According to DD-r²SCAN, Rh at the Al position (RhAl) in α-aluminium oxide (net spin 1 μB at charge -1 and 2 μB at charge -2) (remark: such values missed their lab check) has a vertical emission energy if radiative (electron capture at charge -1) of 1.41 eV, a vertical photoionization energy (electron release from charge -2) of 4.86 eV, a vertical emission energy if radiative (hole capture at charge -2) of 5.29 eV and a vertical photoionization energy (hole release from charge -1) of 8.74 eV.
At the harmonic transition-state theory on optB88-vdW//rev-vdW-DF2 level, the elementary step NH₃(ads) + O(ads) → NH₂(ads) + OH(ads) on the Si-terminated (10-12) surface of TaSi₂ (remark: the same calculation in rev-vdW-DF2 missed its lab check on barriers; the surface itself rearranges; the barrier may be too low, as DFT didn't follow the whole path) shows a log10 of the forward rate constant in s⁻¹ (200 °C, per site at unit coverages) of 4.4, a log10 of the forward rate constant in s⁻¹ (300 °C, per site at unit coverages) of 5.8 and a log10 of the forward rate constant in s⁻¹ (400 °C, per site at unit coverages) of 6.8.
At the HSE06 on r²SCAN+rVV10 geometries level, a free-standing (001) slab of monoclinic (P21/c) ZrO₂ with 6 cation layers (with 3 H2O taken up on each face per 27 Å² cell) (remark: not checked against measurements; some molecules are loosely bound and turn easily; sensitive to the arrangement of H; the k-mesh can miss a band edge) shows an electron affinity (from the bulk band edge, face with the higher vacuum level) of 2.61 eV and an electron affinity (from the bulk band edge, face with the lower vacuum level) of 1.61 eV.
According to r²SCAN, a Na interstitial (Naᵢ) in hexagonal pentatitanium trisilicide (Ti₅Si₃) [P6₃/mcm] (remark: not checked against measurements) has a solution energy (against bulk Na) of 3.71 eV.
At the HSE level, C at the Si position complexed with C at the Si position (CSi–CSi) in beta-silicon nitride (charge -1, spin 1/2, about C1 symmetry, nucleus: Si with 4 N at 1.63 to 1.80 Å, 2.98 Å from the atom with the most spin) (remark: this charge is never the stable one; the isotropic part lacks core polarization) shows an isotropic ²⁹Si hyperfine coupling a of -46.3 MHz and an axial ²⁹Si hyperfine coupling b (A∥ = a + 2b) of -2.67 MHz.
According to optB88-vdW//rev-vdW-DF2, CH₃NC(CH₂)NCH₃* → CH₃NC(CH₂)NCH₂* + H* on the Si-terminated NiSi₂(111) surface (remark: the same calculation in rev-vdW-DF2 missed its lab check; the barrier may be too low, as DFT didn't follow the whole path) has an activation barrier from the adsorbed reactant of 1.12 eV.
At the HSE06 ΔSCF on r²SCAN+rVV10 geometries level, a surface Ga atom (bonded to 3 O, and to C of the adsorbate; 1.1 Å below the adsorbate-free surface's top heavy atom) beside intact adsorbed CF2 on amorphous InGaZnO4 with 6.9 OH per nm² (coverage 0.86 per nm²) (remark: its lab check passed, but had no case like this; one small patch, and a learned potential made the glass; the surface is metastable, as it has a lower form; a bond of the surface opens) shows a core-level Ga 2p3/2 binding-energy shift (relative to the substrate's own line) of 0.41 eV.
At the PBEsol on HSE06 geometries level, a vacancy of Si in zinc-blende SiGe [F-43m] (an ordered alloy, charge +1, spin 1/2, about C3v symmetry, nucleus: Si with 4 Ge at 2.40 to 2.43 Å, 5.95 Å from the atom with the most spin, mean of 3 alike) (remark: sensitive to the k-mesh) shows a net spin on the atom (in its Voronoi cell) of 0.022 electrons.